Computed values

compound  system  functional  remark  E − E_polar [meV per 4-atom cell]
SnS-type SnSiSeTe monolayer with Si and Se on top and Sn and Te on the bottom  second-lowest form kept from a search in a 2×2 cell, on the polar form's lattice, space group P1  r2SCAN+rVV10  not checked against measurements; the gap closes away from the polar form, so it's sensitive to the k-mesh; only roughly relaxed, and may have returned to the polar or another known form  -156.00
SnS-type Janus monolayer Ge2SSe having Ge–S atoms on the top face and Ge–Se atoms on the bottom face  in a form with no polar shift, on the polar form's lattice  r2SCAN meta-GGA  not checked against measurements; the gap closes away from the polar form, so it's sensitive to the k-mesh  910.21